Crystal & Symmetry & System & Functional & Remark & Result \\
\hline
Ti$_2$FeIr$_2$PdZn$_2$ & P-4m2 & - & HSE06 & - & computed band gap E$_g$ 0.00 eV \\
triniobium aluminide & P4/mmm & +1.5% shear strain between [110] and [001] & r2SCAN & doubtful & average Fermi velocity 3.490 10⁵ m/s \\
MgHfYAg & P4mm & on the lattice of MgHfZrAg & HSE06 & - & DOS within ~0.2 eV of E$_F$ 0.798 states/eV per atom; average Fermi velocity 3.654 10⁵ m/s \\
Co$_2$AlSn & I4/mmm & - & PET-OMat-S (machine-learned potential) & - & transverse sound velocity v$_t$ of the polycrystalline aggregate 2.621 km/s; elastic Debye temperature θ$_D$ 366.1 K \\
Ca$_2$W$_2$N$_5$ & C2/m & +3% shear strain between [010] and [001] & PBEsol & - & DOS within ~0.2 eV of E$_F$ 0.193 states/eV per atom; ΔE vs. the undeformed cell 2.296 meV/atom; shear stress component 1.686 GPa \\
Pd4Ag5 & C2/m & - & vdW-DF & - & computed band gap E$_g$ 0.00 eV \\
V2ReS6 & Cm & +1.5% uniaxial strain along [010] & HSEsol+SOC & - & DOS within ~0.2 eV of E$_F$ 0.298 states/eV per atom \\
rhombohedral silver bismuth selenide & - & at 3 GPa & WC & - & median optical transition energy 2.202 eV \\
U$_2$Ni$_2$In & P4/mbm & +1.6% biaxial strain in the (001) plane & r2SCAN & - & computed band gap E$_g$ 0.00 eV \\
Rb$_2$NaNbO$_4$ & I-42m & - & PBEsol & - & V/N 20.7 Å3/atom \\
LaFeSnN & P4/nmm & spins alternating (001) planes & r2SCAN & - & DOS within ~0.4 eV of E$_F$ 0.318 states/eV per atom; highest spin moment of any atom 2.711 μ_B; relative energy vs. the run started from ferromagnetic order -3.80 meV per Fe atom \\
InSH & Pm & +2% uniaxial strain along [001] & rev-vdW-DF2 & - & direction-averaged hole mass m$_h$ (harmonic mean) 2.285 m₀; ΔE vs. the undeformed cell 1.263 meV/atom; applied uniaxial stress (σ > 0 for tension) 0.967 GPa \\
Ba4Sn2Sb5 & P2/m & on the lattice of Ba4Sn2Bi5 & HSE06 & - & DOS within ~0.4 eV of E$_F$ 0.363 states/eV per atom \\
MnRhNiAl & Pmmm & - & LDA & - & magnetization M 1.08 μB/atom \\
BiAs$_5$Se$_6$Te$_3$ & P3m1 & on the lattice of BiSb5Se6Te3 & HSE06+D3 & - & ⟨d$_{NN}$⟩ 2.776 Å; mean distance between the arsenic site and the 6 closest atoms 2.846 Å \\
argyrodite Li$_6$PO$_5$Br & - & - & r2SCAN & - & V/N 10.8 Å3/atom \\